DFT results

- Al₆B₁₉O₃₀N₅ (Cm): r²SCAN E_f -2.55 eV per atom
- RbMgSb (P4/nmm): r2SCAN+rVV10 E_f -0.73 eV per atom
- K2LiAuS2 (Cccm): r2SCAN+rVV10 E_f -1.13 eV per atom
- antimony sulfochloride (SbSCl) (Pna2₁): r2SCAN+D4 E_f -0.67 eV per atom
- LiBe₂(BO₃)F₂ (R32): r2SCAN+rVV10 E_f -2.95 eV per atom
- La₆Ge₂I₅Br₂ (C2/m): r2SCAN+rVV10 E_f -1.61 eV per atom
- Sc2WAlC2 (P63/mmc): r²SCAN E_f -0.54 eV per atom
- chromium vanadium nitride (Cr₂VN₃) (P6̄2m): r²SCAN E_f -0.79 eV per atom
- Rb2K2MgP2 (R-3m): r2SCAN+rVV10 E_f -0.45 eV per atom
- (HF)₃(NF₃) (R3̄): r2SCAN+D3 E_f -1.20 eV per atom
- scandium gold germanide (Sc₂AuGe) (Fm3̄m): GGA-PBE E_f -0.73 eV per atom
- HgCdCr2O8 (C2/m): r2SCAN+rVV10 E_f -1.54 eV per atom
- Ca2(CN2)F2 (P21/m): HSE E_f -2.22 eV per atom
- mercury gold oxide (HgAu₂O₄) (I4₁/a): r²SCAN E_f -0.29 eV per atom
- wurtsalt ZnZrN2 (P3m1): r2SCAN+D4 E_f -1.18 eV per atom
- barium thiocyanate (Ba(SCN)₂) (C2/c): r²SCAN E_f -0.56 eV per atom
- LaOsPO (P4/nmm): r²SCAN E_f -2.09 eV per atom
- RbSrVO4 (Cmcm): r²SCAN E_f -2.82 eV per atom
- hexagonal Laves phase MgIr₂: r²SCAN E_f -0.32 eV per atom
- TlCrS2 (R3m): r²SCAN E_f -0.84 eV per atom
- CsAsOF4 (P21/c): r2SCAN+rVV10 E_f -2.50 eV per atom
- LaCo₃Ni₂ intermetallic (P6/mmm): r²SCAN E_f -0.04 eV per atom
- caesium silver indium chloride double perovskite (Fm3̄m): rev-vdW-DF2 E_f -1.56 eV per atom
- Hg3TaOF5 (Cm): r2SCAN+rVV10 E_f -2.24 eV per atom